GGA-PBEsol predicts that the vanadium disilicide (001) surface [Fddd, no. 70] (10.4 Å film) has a calculated band gap Eg of 0.00 eV. When bulk VSi2 (P6222) is measured, the band gap is 0 eV (a metal, no gap). PBE+D3(BJ) gives a free-standing 2D crystal of Se₂Te₂TiZr [Pm, no. 6] (1 layer) a cleavage energy of 0.53 J/m².